Simulation summary

ordered TaSnSe₃.₅S₀.₅, 2D form | SevenNet-0 (machine-learned potential) | enthalpy of mixing from the two-dimensional end members TaSnS₄ and TaSnSe₄ of the same structure type: -8.976 meV per atom